At the r2SCAN level, substitutional P on the S site (site 4 of 4) in In₅RbS₈ in C2/m (1 out of 16) shows a lattice constant a of 19.28 angstrom, a lattice parameter b of 3.893 angstrom, a c lattice constant of 9.251 angstrom, an average nearest-neighbor distance at the 3-coordinate dopant site of 2.637 angstrom and a volume change per atom of 0.493 %. At the HSE06 level, substitutional In on the Ag site in silver(III) oxide in Fdd2 (8.33% In substitution) shows a lattice constant a of 10.49 angstrom, a lattice parameter b of 12.79 angstrom, a c lattice constant of 3.797 angstrom, an average nearest-neighbor distance at the 4-coordinate dopant site of 2.143 angstrom and a volume change per atom of 0.231 %. At the r2SCAN+rVV10 level, substitutional Na on the Pb site in α-lead(II) oxide in P4/nmm (1 out of 16) shows a lattice constant a of 3.980 angstrom, a c lattice constant of 4.965 angstrom, an average nearest-neighbor distance at the 4-coordinate dopant site of 2.275 angstrom and a volume change per atom of -0.826 %. According to HSE06, substitutional Ge on the O site (site 3 of 4) in monoclinic strontium orthosilicate (1 out of 16) has a lattice constant a of 5.758 angstrom, a lattice parameter b of 7.524 angstrom, a c lattice constant of 11.63 angstrom and a volume change per atom of 9.895 %. At the r2SCAN level, substitutional Cd on the Cu site in AgCuScY in P4mm (1 out of 8) shows a lattice constant a of 3.426 angstrom, a c lattice constant of 7.018 angstrom, an average nearest-neighbor distance at the 13-coordinate dopant site of 3.146 angstrom and a volume change per atom of 1.634 %. According to r2SCAN, Co₆NbTi in Fm3̄m has a lattice constant a of 7.145 angstrom. According to HSE06, H substituting for O (next to 4 Al) in MgAl2O4 in Cmcm (1 in 40) has a lattice constant a of 2.795 angstrom, a lattice parameter b of 9.135 angstrom, a c lattice constant of 9.369 angstrom, an average nearest-neighbor distance at the 4-coordinate dopant site of 2.006 angstrom and a volume change per atom of 0.664 %. At the HSE06 level, Pd substituting for Ge in α-PbO2-type GeO2 in Pbcn (1 in 8) shows a lattice constant a of 4.315 angstrom, a lattice parameter b of 5.340 angstrom, a c lattice constant of 4.809 angstrom, an average nearest-neighbor distance at the 6-coordinate dopant site of 1.958 angstrom and a volume change per atom of 1.638 %. At the r2SCAN level, substitutional Au on the Ir site (site 2 of 5) in Hf₃Ir₁₂V in P4/mmm (1 out of 24) shows a lattice constant a of 3.920 angstrom, a c lattice constant of 15.64 angstrom, an average nearest-neighbor distance at the 12-coordinate dopant site of 2.721 angstrom and a volume change per atom of 0.510 %. At the r2SCAN level, Ti2Ir2In in P4/mbm shows a lattice constant a of 7.470 angstrom and a c lattice constant of 2.964 angstrom. According to r2SCAN, Fe substituting for Cu in Cu2HgSiS4 in Pmn21 (1 in 8) has a lattice constant a of 7.632 angstrom, a lattice parameter b of 6.455 angstrom, a c lattice constant of 6.273 angstrom, an average nearest-neighbor distance at the 4-coordinate dopant site of 2.317 angstrom and a volume change per atom of 0.533 %. At the r2SCAN level, CGe₁₄Sn in P3m1 shows a lattice constant a of 3.966 angstrom and a c lattice constant of 26.08 angstrom.